crystal	symmetry	method	average volume per atom [Å³/atom]
Mg2Cd2S3Se	Amm2	GGA-PBEsol	24.5